Within GFN1-xTB (tight binding), SiC3 (No. 157) is found to have an energy of mixing from Si and C in the P63/mmc structure of 480.2 meV/atom.